LAK on r2SCAN geometries run on a-InGaZnO4 (low density, 5.53 g/cc), Ga atom (bonded to 4 O at 1.82 to 1.87 Å) (the lower in coupling of 2 such), pristine, quenched model 2 (remark: such values missed their lab check; a learned potential made the glass; the sign means little, as η is near 1) finished: gallium-71 quadrupolar coupling C_Q = -18.5 MHz